Formula & Space group & Case & Functional & Remark & Result \\
\hline
monoclinic NbInO$_4$ & - & Mo-for-Nb substitution, substitution level 1/4 & r2SCAN0 & doubtful & calculated widest gap near the Fermi level 2.886 eV \\
(111)-oriented Ga$_2$Mg$_6$N surface & Fm$\bar{3}$m & 9.9 Å thin film & r2SCAN+D3(BJ)+SOC & - & density of states within about 0.2 eV of the Fermi level 0.457 states/eV per atom \\
InCoTi$_2$ & C2/m & - & PET-OMat-S (machine-learned potential) & - & shear modulus (Hill average) 41.31 GPa; Young's modulus (Hill average) 108.8 GPa; Poisson's ratio (Hill average) 0.317; longitudinal speed of sound in a polycrystal 4.830 km/s; transverse speed of sound in a polycrystal 2.500 km/s; elastic Debye temperature 324.5 K \\
GaPdSc & Pnma & - & r2SCAN+SOC & - & formation energy -0.91 eV per atom \\
Sc4As3Te & P63/mmc & - & PET-OMat-S (machine-learned potential) & - & formation energy -1.36 eV per atom \\
VMnSb$_2$O$_8$ & Cmmm & - & r2SCAN+rVV10 & doubtful: it includes the strain energy of another functional's geometry & formation energy -1.97 eV per atom \\
(110)-oriented Au$_2$La$_3$As$_4$ surface & C2/m & 7.9 Å thin film & PBEsol & - & work function 3.82 eV \\
AlGa$_3$SiO$_8$ & Cm & - & HSE06 & - & lattice constant a 12.15 Å; lattice constant b 2.912 Å; lattice constant c 9.240 Å \\